First-principles data

GaIrMnTi (I-4m2) by r2SCAN => nearest neighbours (Mn–Ga) 2.66 Å, nearest neighbours (Ti–Ir) 2.66 Å, nearest neighbours (Ti–Mn) 2.66 Å
PaHg2F6 (P-31m) by r2SCAN => nearest neighbours (Pa–F) 2.10 Å, nearest neighbours (Hg–Hg) 2.90 Å
C10H13NO6 (P1) by r²SCAN+rVV10 => nearest neighbours (H–O) 0.97 Å, nearest neighbours (H–N) 1.02 Å, nearest neighbours (C–H) 1.08 Å, nearest neighbours (C–O) 1.22 Å, nearest neighbours (C–C) 1.38 Å
LaGdAu2Ge2 (P3m1) by r2SCAN => nearest neighbours (Au–Ge) 2.59 Å, nearest neighbours (Gd–Au) 3.06 Å, nearest neighbours (La–Ge) 3.13 Å
Na3Dy2B3O9 (Amm2) by r2SCAN => nearest neighbours (B–O) 1.36 Å, nearest neighbours (Na–O) 2.29 Å, nearest neighbours (Dy–O) 2.30 Å
Al7AuLa2 (P4mm) by r2SCAN => nearest neighbours (Au–Al) 2.50 Å, nearest neighbours (Al–Al) 2.55 Å, nearest neighbours (La–Al) 3.27 Å
ordered Ta0.25Nb0.75Cr2 (P3m1) by r2SCAN => nearest neighbours (Cr–Cr) 2.40 Å, nearest neighbours (Nb–Cr) 2.84 Å, nearest neighbours (Ta–Cr) 2.84 Å
ordered LaNi2Sn0.5Ge1.5 (P-4m2) by r2SCAN => nearest neighbours (Ni–Ge) 2.41 Å, nearest neighbours (Ni–Sn) 2.52 Å, nearest neighbours (La–Ni) 3.17 Å
MoMnLaCaO6 (Pc) by r²SCAN+U => nearest neighbours (Mo–O) 1.91 Å, nearest neighbours (Mn–O) 2.11 Å, nearest neighbours (Ca–O) 2.33 Å, nearest neighbours (La–O) 2.36 Å
Ca3Cu4Sn4 (C2/m) by r2SCAN => nearest neighbours (Cu–Sn) 2.53 Å, nearest neighbours (Ca–Cu) 3.06 Å
Cs2Bi2Al2O7 (P-3m1) by r2SCAN => nearest neighbours (Al–O) 1.73 Å, nearest neighbours (Bi–O) 2.06 Å, nearest neighbours (Cs–O) 3.17 Å
Pu3CeTl4S8 (R-3m) by r²SCAN+rVV10 => nearest neighbours (Pu–S) 2.80 Å, nearest neighbours (Ce–S) 2.84 Å, nearest neighbours (Tl–S) 3.21 Å